formula & symmetry & functional & formation energy [eV per atom] \\
\hline
HfCoGa₅ & P4/mmm & r²SCAN & -0.3 \\
ZnBeTe₂ & I-42d & r2SCANh & -0.6 \\
LiInGe₂O₆ & C2/c & r²SCAN & -1.9 \\
In₂AlN₃ & Cmc2₁ & r2SCAN+rVV10 & -0.7 \\